- hexagonal GaN, V$_\text{Ga}$-Sc$_\text{Ga}$ pair, charge 0, spin 3/2, about Cs symmetry, nucleus: Ga with 4 N at 1.93 to 1.94 Å, 1.94 Å from the atom with the most spin, mean of 2 alike: DFT-HSE06 (remark: the isotropic part lacks core polarization) A$_{iso}$(⁶⁹Ga) -32.0 MHz, axial hyperfine coupling constant b of ⁶⁹Ga (with A∥ = a + 2b) 1.24 MHz
- monoclinic Ga$_{2}$O$_{3}$, Ti$_\text{Ga}$-Li$_\text{Ga}$ pair, charge +1, spin 1, on the Ga site with 4 O at a mean 1.84 Å and the Ga site with 6 O at a mean 2.00 Å, about C1 symmetry, nucleus: Ga with 4 O at 1.82 to 1.89 Å, 1.89 Å from the atom with the most spin: DFT-HSE06 (remark: the isotropic part lacks core polarization) A$_{iso}$(⁶⁹Ga) -39.3 MHz, axial hyperfine coupling constant b of ⁶⁹Ga (with A∥ = a + 2b) 0.62 MHz
- zincblende GaAs [F$\bar{4}$3m], Sn$_\text{Ga}$-As$_\text{Ga}$ pair, charge 0, spin 1/2, about Cs symmetry, nucleus: Ga with 4 As at 2.45 to 2.46 Å, 8.1 Å from the atom with the most spin, mean of 2 alike: DFT-HSE06 (remark: the isotropic part lacks core polarization) A$_{iso}$(⁶⁹Ga) 42.8 MHz, axial hyperfine coupling constant b of ⁶⁹Ga (with A∥ = a + 2b) 0.85 MHz